LuFeI [P-3m1] by r2SCAN+rVV10 → formation energy -0.7 eV/atom